Computed values

We ran ωB97M-V/SMD//B3LYP-D4 on the transformation of NH3 plus Si(OH)(NH2)2(NHSiH3) into SiH3(NH2) plus Si(OH)(NH2)3 under aqueous conditions (in pure water, 1 M undissociated molecules, continuum solvation only) (remark: checked against only a few measurements) and found that its ΔG_rxn at 25 °C is 10.9 kJ mol⁻¹ and its electronic energy of reaction is 15.6 kJ mol⁻¹.
We ran ωB97X-D3(BJ) on an intermediate in the gas-phase protonolysis reaction IrF6 + HI → IrF5I + HF (quartet, whose only reacting bonds are the old Ir-F and the new H-F) and found that its scissile Ir–F bond distance is 2.10 Å, its Mayer bond order of the reaction's scissile Ir–F bond is 0.35, its scissile H–I bond distance is 2.18 Å, its Mayer bond order of the reaction's scissile H–I bond is 0.29, its distance between the Ir and I atoms that become bonded in the reaction is 3.99 Å and its Mayer bond order of the Ir–I bond formed in the reaction is 0.00.
We ran DD-PBE0 on HSE06 geometries on an O–C defect pair (O_i–C_Si) in β-trisilicon tetranitride (charge -1, spin 1/2, about C1 symmetry, nucleus: O with 1 C at 1.22 Å, part of the defect, 4.3 Å from the atom with the most spin) (remark: this charge is never the stable one) and found that its ¹⁷O hyperfine coupling (Axx + Ayy + Azz)/3 is 0.07 MHz, its ¹⁷O dipolar hyperfine coupling T (A∥ = a_iso + 2T) is -0.12 MHz, its CQ(¹⁷O) is 9.13 MHz and its spin density integrated over the atom's Voronoi cell is 0.000 electrons.
When a surface Ti atom (bonded to H and 8 Si, and to C and Ru of the adsorbate; level with the adsorbate-free surface's top heavy atom; one of 2 alike) beside intact adsorbed RuCp2 on bare C54-TiSi2(001) (coverage 0.64 per nm²) is calculated with r²SCAN ΔSCF on r²SCAN+rVV10 geometries (remark: its lab check passed, but had no case like this; the thin slab distorts; the surface is metastable, as it has a lower form; partly dissociated, with a bond stretched by over 18%), the Ti 2p3/2 chemical shift referenced to the substrate's own Ti 2p3/2 line is 0.52 eV, the initial-state term of ΔEB(Ti 2p3/2) relative to the substrate line is 0.88 eV and the final-state component of the Ti 2p3/2 CLS (referenced to the substrate line) is -0.36 eV.
We ran PBE0-D3(BJ) on the gas-phase reaction PH2(tBu) + HF → PH2F + isobutane and found that its ΔH(298 K) of reaction is -18.8 kJ mol⁻¹ and its reaction entropy at 298 K and 1 bar is 21 J/(mol K).
When the reaction WF6 → WF5* + F* at a full inhibitor layer of aniline (bound by aniline + OH* → C6H6N* + H2O; 4.5 per nm²) on amorphous Al2O3 surface with an OH density of 7.2 nm⁻² (1.11 nm² surface unit cell, gas-phase pressure of 10 Pa) is calculated with transition-state theory on rev-vdW-DF2//r²SCAN+rVV10 (remark: not checked against measurements; a higher saddle may lie on the way; one patch of a glass that a learned potential made; the slab has a lower form; with estimated vibrations), the log10 of the forward rate constant from the adsorbed state (s⁻¹) at 400 °C is -9.2.
We ran ωB97X-D3(BJ) on gaseous Al(iBu)⁺ (doublet, cation of: isobutylaluminium) and found that its distance between the central Al atom and a coordinating C atom is 2.012 Å.
We ran DFT (PBEsol) on polar o-HfO2 with 12.5% of the cations replaced by In and 3.12% of the O sites left vacant as compensation (no applied stress, one SQS realization with cell contents Hf28In4O62) (remark: not checked against measurements) and found that its one third of the trace of the optical dielectric tensor is 5.06.
We ran PBE0-D3(BJ)/SMD//B3LYP-D4 on the transformation of NH3 plus SiH(SiH3)3 into SiH(NH2)(SiH3)2 plus SiH4 under aqueous conditions (in pure water, 1 M undissociated molecules, continuum solvation only) (remark: checked against only a few measurements) and found that its ΔG_rxn at 25 °C is -5.9 kJ mol⁻¹.
We ran RPBE//rev-vdW-DF2 on scission of chemisorbed CH3CH(CH3)C(CH3)CH3 into adsorbed CH3C(CH3)C(CH3)CH3 and adsorbed H on CsCl-type RuSi(110) with Ru/Si termination (remark: not checked against measurements) and found that its surface reaction energy ΔE, each adsorbate in its own cell is 0.23 eV.
When N2O on TiN(111) with θ(O) = 1 ML in the next N lattice positions and θ(H) = 1/3 ML on top of the O (undissociated, 1.08 molecules/nm²) is calculated with r²SCAN+rVV10 (remark: an idealized termination; at best metastable, as a reacted form is lower in r2SCAN+rVV10), the min. d(H···O), H-bond with surface O-H as the donor is 2.12 Å, the maximum change in N–N bond length upon adsorption is -0.003 Å and the largest-magnitude change in N-O bond length on adsorption (signed) is -0.001 Å.
We ran HISS + one-dimensional multiphonon theory with HSE06 coupling on a H–F defect pair (H_i–F_i) in alpha-quartz silicon(IV) oxide (spin-polarized, total moment 1 μB at charge state +1 and 0 μB at charge state 0, not the lowest-energy structure but a metastable one at charge state 0) (remark: from an extrapolated curve; such values missed their lab check badly, and real capture can be far faster) and found that its hole capture cross section by direct multiphonon emission at 300 K for the defect in charge state 0 is 4.5e-16 cm².